Simulation summary

formula & symmetry & system & method & remark & result \\
\hline
dissociation of surface-bound cyclo[CH(SiI)CHCHCHCH] into cyclo[CH(Si)CHCHCHCH]* and I* on CoSi2(111) terminated by Si & - & - & r²SCAN+rVV10//rev-vdW-DF2 & the same calculation in rev-vdW-DF2 missed its lab check & intrinsic activation energy of the surface step, from the adsorbed reactant 0.37 eV \\
N on O's site in amorphous In-Ga-Zn oxide (In:Ga:Zn = 2:1:1) & - & at an O site originally bonded to Zn at 1.97 Å, In at 2.16 Å, In at 2.18 Å, In at 2.26 Å & DFT-HSE06 & a learned potential made the glass; not checked against measurements, and a related check on crystals missed; the RPA puts such levels lower in energy; one site in one model & charge-state transition level (+1/−1) under the CBM 0.95 eV \\
Cu_Si defect 0.3 Å beneath the Ni/Si-terminated (111) surface of NiSi & - & shortest axis b, longest axis c & BEEF-vdW on rescaled rev-vdW-DF2 geometries & the same calculation in rev-vdW-DF2 missed its lab check on pure metals & E_f(Cu_Si) with respect to solid Cu and Si 0.88 eV; solute segregation energy (zero at the corresponding site 4.9 Å deep, negative where this site is more stable) -0.23 eV \\
LuAu3Al7 & R-3c, rhombohedral & crystal structure from r2SCAN & r²SCAN + Boltzmann transport with a constant mean free path & not checked against measurements & orbital MR (B ⊥ I, Bλ = 100 T nm, three-axis average) 2.4 %; orbital MR (B ⊥ I, Bλ = 1000 T nm, three-axis average) 53 %; relative resistivity change from orbital motion in a longitudinal magnetic field, averaged over three axes at Bℓ = 100 T nm 1.5 %; relative resistivity change from orbital motion in a longitudinal magnetic field, averaged over three axes at Bℓ = 1000 T nm 31 % \\
Ge(100)-(2×1), with one H on each dimer atom & - & reaction Ge-H* + BuSH → Ge-SBu* + H2 (BuSH = butanethiol), 1.28 nm² cell & HSE06-D3(BJ)//r²SCAN+rVV10 & not checked against measurements & final-state energy with products adsorbed, relative to reactants at infinite separation -0.83 eV; ΔE_rxn (separated reactants → separated products) -0.76 eV; energy of desorption of the volatile product 0.07 eV \\
gas-phase dissociative ionization e⁻ + BF3(NCMe) → BF2(NCMe) + F⁺ + 2 e⁻ & - & NCMe: acetonitrile & CCSD(T)//ωB97X-D3(BJ) & not checked against measurements & thermodynamic threshold energy at 0 K 23.34 eV \\
isolated aluminum adatom at a B step on Al(111) & - & - & r²SCAN+rVV10 & this method missed its lab check on metal adatoms & adatom adsorption energy at the lower step edge, referenced to the isolated atom (negative if bound) -3.468 eV \\
amorphous Al2O3 with 7.2 OH/nm² & - & reaction PCl3 → PCl2(HO)* + Cl* (in which its P-Cl bond parts, with what it took from the surface in brackets), 1.11 nm² surface unit cell, gas-phase pressure of 10 Pa & transition-state theory on rev-vdW-DF2//r²SCAN+rVV10 & this method missed its lab check on sticking probabilities; a product has no bond to the surface, and might desorb; includes a surface proton's move; no saddle was found; one patch of a glass that a learned potential made; the product can fall back, so it assumes a further step that takes 1 s; the slab has a lower form & log10 of the net rate per site in s⁻¹ at 150 °C, ignoring competing reactions 0.8; log10 of the net rate per site in s⁻¹ at 250 °C, ignoring competing reactions -1.8; log10 of the net rate per site in s⁻¹ at 350 °C, ignoring competing reactions -3.5; log10 of the net rate per site in s⁻¹ at 450 °C, ignoring competing reactions -4.7 \\